Simulation summary

CCH(O)CH2CH2CCHCHCH ring adsorbed on Rh(111)
functional: rev-vdW-DF2
shortest O–Rh bond length between adsorbate and surface: 1.98 Å
shortest C–Rh bond length between adsorbate and surface: 2.04 Å
d(O–C) in the adsorbate: 1.41 Å
longest C-C bond length in the adsorbate: 1.55 Å